Simulation summary

According to r²SCAN, In3Ga2BSb6 (space group P3m1, trigonal) (-1% biaxial strain parallel to (11-20)) has an a-axis length of 4.371 Å, a unit cell dimension c of 21.50 Å, a mass density of 5.669 g/cm^3, an avg. NN distance rNN of 2.610 Å, a shortest bond length from In to its first coordination sphere of 2.753 Å and a maximum first-shell bond length around indium of 2.804 Å.

According to PET-OMat-S+D3(BJ) (machine-learned potential), In4BNP4 (space group R3m, rhombohedral) (under uniaxial strain of -3.6% in the [0001] direction) has a V/N of 20.2 Å³/atom.

According to HSE06, Ir3Al3Si (space group R-3m, rhombohedral) (fixed Co3Al3Si cell) has a compression modulus of 429 GPa.

At the r²SCAN level, In2Ga5P7 (space group R3m, rhombohedral) shows a me* of 0.19 m_0.